DFT results

With r2SCAN, we obtain for Co3Ni (space group Pmmn) a mean atomic volume of 11 Å³/atom.